{"compound": "slab model of the orthorhombic Pca21 Hf₀.₅Zr₀.₅O₂ (111) surface (free-standing, 8 cation layers)", "system": "polarization along c, alternating Hf and Zr planes, 4 O per 45 Å² cell on each surface replaced by 2 F each", "method": "one-shot HSE06 on r2SCAN+rVV10 orbitals and geometries", "remark": "not checked against measurements; the k-mesh can miss a band edge", "Eea relative to the bulk conduction-band edge (positively polarised face) [eV]": 2.77, "electron affinity from the bulk CBM at the negative polar surface [eV]": 5.58}
{"compound": "slab model of the orthorhombic Pca21 HfO₂ (011) surface (free-standing, 10 cation layers)", "system": "polar c axis, bare surfaces", "method": "r2SCAN+rVV10", "remark": "not checked against measurements; it may have no barrier to the lower form; only metastable; the k-mesh can miss a band edge", "Eea relative to the bulk conduction-band edge (positively polarised face) [eV]": -0.04, "electron affinity from the bulk CBM at the negative polar surface [eV]": 2.89}
{"compound": "t-ZrO₂ (100) slab in vacuum (P42/nmc, 8 cation layers)", "system": "indexing cell: 3.6 × 3.6 × 5.2 Å, surface substitution: O → 2 F, count on each face: 3 per 37 Å² cell", "method": "r2SCAN+rVV10", "remark": "not checked against measurements; it may have no barrier to the lower form; only metastable; the k-mesh can miss a band edge", "electron affinity (E_vac − bulk EC), higher-E_vac face [eV]": 5.38, "electron affinity measured from the bulk EC to the lower of the two surface vacuum levels [eV]": 5.26}
{"compound": "a free-standing (112) film of 6 cation layers cut from anatase (I41/amd) TiO2", "system": "with 2 H2O taken up on each face per 29 Å² cell", "method": "one-shot HSE06 on r2SCAN+rVV10 orbitals and geometries", "remark": "not checked against measurements; sensitive to the arrangement of H; one-shot gaps come out too wide in this compound; the k-mesh can miss a band edge", "electron affinity referenced to the mean vacuum level of the two surfaces [eV]": 3.08, "calculated bandgap (counting any surface states) [eV]": 4.23}
{"compound": "a free-standing (110) film of 5 cation layers cut from rock salt (Fm-3m) MgO", "system": "bare", "method": "one-shot HSE06 on r2SCAN+rVV10 orbitals and geometries", "remark": "not checked against measurements; the k-mesh can miss a band edge", "electron affinity from the bulk CBM, averaged over both surfaces [eV]": 0.32}
{"compound": "a free-standing (100) film of 5 cation layers cut from rock salt (Fm-3m) GaN", "system": "bare", "method": "r2SCAN+rVV10", "remark": "not checked against measurements; the k-mesh can miss a band edge", "electron affinity from the bulk CBM, averaged over both surfaces [eV]": 3.77}
{"compound": "free-standing rutile (P42/mnm) GeO₂(001) slab with 16 cation layers", "system": "no adsorbates", "method": "r2SCAN+rVV10", "remark": "not checked against measurements; the k-mesh can miss a band edge", "electron affinity from the bulk CBM, averaged over both surfaces [eV]": 4.66}
{"compound": "unsupported (11-20) slab of corundum-type α-Al₂O₃ (space group R-3c) containing 6 cation layers", "system": "top and bottom surfaces each with 2 H₂O added per 36 Å², Miller indices of the 4.8 × 4.8 × 13.0 Å cell", "method": "one-shot HSE06 on r2SCAN+rVV10 orbitals and geometries", "remark": "not checked against measurements; sensitive to the arrangement of H; the k-mesh can miss a band edge", "electron affinity from the bulk CBM, averaged over both surfaces [eV]": -0.83}
{"compound": "free-standing (100) nanosheet of β-Ga₂O₃ (C2/m) containing 6 layers of cations", "system": "indexed on a 12.2 × 3.0 × 5.8 Å cell, 2×1 cell, with 1 × (O replaced by 2 F) on each face per 35 Å² cell", "method": "r2SCAN+rVV10", "remark": "not checked against measurements; the k-mesh can miss a band edge", "electron affinity from the bulk CBM, averaged over both surfaces [eV]": 6.62}
{"compound": "free-standing (100) film of 4 cation layers cut from body-centred tetragonal (P42/mnm) AlN", "system": "indexing cell: 5.3 × 5.3 × 3.1 Å, adsorbates: none", "method": "one-shot HSE06 on r2SCAN+rVV10 orbitals and geometries", "remark": "not checked against measurements; the k-mesh can miss a band edge", "electron affinity from the bulk CBM, averaged over both surfaces [eV]": 1.53}
{"compound": "freestanding (110)-oriented cubic fluorite CeO₂ (Fm-3m) film 12 cation layers thick", "system": "no adsorbates", "method": "r2SCAN+rVV10", "remark": "not checked against measurements; the k-mesh can miss a band edge", "electron affinity from the bulk CBM, averaged over both surfaces [eV]": 3.31}